Compound, Symmetry, Functional, Highest zone-centre vibration of the computed cell [cm⁻¹], Energy of mixing from InO and AlO in the I4/mmm structure [meV/atom]
ordered Al0.5In0.5O, I4mm, r2SCAN, 713.8, -37.52